DFT results

Calculations on a surface Ni atom (bonded to 6 Al and 4 Ni, and to Zr of the adsorbate; 0.1 Å below the adsorbate-free surface's top heavy atom) beside intact adsorbed Zr(NMe2)4 on bare NiAl (110) substrate (adsorbate coverage of 1.08 per nm²) with r2SCAN ΔSCF on r2SCAN+rVV10 geometries (remark: its lab check passed, but had no case like this) yield a BE(Ni 2p3/2) relative to the Fermi edge with single-line experimental calibration of 853.02 eV, a Ni 2p3/2 binding energy shift relative to the substrate peak of 0.15 eV, an initial-state Ni 2p3/2 chemical shift referenced to the substrate signal of 0.14 eV and a final-state relaxation term in BE(Ni 2p3/2) − BE(substrate Ni 2p3/2) of 0.01 eV.
Calculations on a surface Ni atom (bonded to 5 Si, and to N of the adsorbate; 1.7 Å below the adsorbate-free surface's top heavy atom) beside reacted NO (split into N (on Ni and Si) and O (on Si)) on pristine NiSi(010) in the Pnma setting with b as the smallest lattice parameter (adsorbate coverage of 0.89 per nm²) with r2SCAN ΔSCF on r2SCAN+rVV10 geometries (remark: its lab check passed, but had no case like this; the thin slab distorts; the surface is metastable, as it has a lower form; its calibration, in a metal, may not carry over; other products may be lower) yield a BE(Ni 2p3/2) relative to the Fermi edge with single-line experimental calibration of 853.24 eV.